Computed values

We ran r²SCAN on MgPd6In5 intermetallic in Cmmm, no. 65 and found that its N_4d(EF) of Pd in states/(eV·Pd atom) is 0.20, its N_5s(EF) of In in states/(eV·In atom) is 0.071 and its N_5p(EF) of In in states/(eV·In atom) is 0.34. When Na4PuO4 (sodium plutonium oxide) in C2/m, no. 12 is calculated with r2SCAN shifted to the HSE06 gap, the refractive index extrapolated to infinite wavelength is 1.78, the ε∞ is 3.16, the refractive index at 589 nm is 1.84, the long-wavelength birefringence is 0.157, the Δn(589 nm) is 0.209 and the direct optical absorption onset E_onset at 1 μm⁻¹ is 2.65 eV. When La3AlSn intermetallic in C2/m, no. 12 is calculated with r²SCAN, the formation enthalpy is -0.56 eV per atom. When Ag3AsO4 in C2/c is calculated with r²SCAN, the elastic stiffness constant C44 is 11.8 GPa, the elastic stiffness constant C55 is 16.6 GPa, the elastic stiffness constant C66 is 19.3 GPa, the elastic stiffness constant C15 is -0.9 GPa, the elastic stiffness constant C25 is 1.3 GPa and the elastic stiffness constant C35 is 4.7 GPa.